First-principles data

TaGaZn$_2$N$_4$ (No. 31), partner: Ag(001), face: (2 1 0)
functional: r2SCAN+rVV10
DFT (r2SCAN+rVV10) work of adhesion to the silver (001) surface: 1.75 J/m^2
wetting ratio W$_{ad}$/2γ with Ag(001) (r²SCAN+rVV10): 0.68
γ$_{int}$ with Ag(001) (r²SCAN+rVV10): 1.60 J/m^2